Simulation summary

HfWO5 (Pm), biaxially strained by -3% in the (100) plane by PBEsol → average in-plane stress (σxx + σyy)/2 (tensile > 0) -6.998 GPa
Tl3ClBr2 (P-6m2) by rSCAN (remark: doubtful: it includes the strain energy of another functional's geometry) → ΔEf -1.1 eV per atom
VB2 (vanadium diboride) (P6_3/mmc) by PW91 → near-Fermi-level density of states (DOS, window half-width ≈ 0.4 eV) 0.240 states/eV per atom
InGaP2 (Pmn2_1) by PBEsol → maximum distance from In to its first-shell neighbors 2.545 Å
TiMoSe2S2 (P-6m2) by PBE+D3(BJ) → mean atomic volume 19 Å³ per atom
Li2Pt5Zn5 (Cmm2), (001) plane strained biaxially by -1.5%, remaining dimensions unchanged by PBEsol → average nearest-neighbour interatomic distance 2.528 Å, shortest Pt–neighbor distance in the first coordination shell 2.475 Å, maximum distance from Pt to its first-shell neighbors 3.123 Å
TaNbRu6 (P4/mmm) by PET-OMat-S (machine-learned potential) → second-order elastic constant C44 154.4 GPa
Cd2MnTe3 (Cm) by PBEsol → electron effective mass 0.14 m0